## Y2Lu2As2SbBi [P2/m, No. 10]
BEEF-vdW results
remark: doubtful: it includes the strain energy of another functional's geometry
energy of mixing from Lu4As2SbBi and Y4As2SbBi in the P2/m structure: 2.567 meV/atom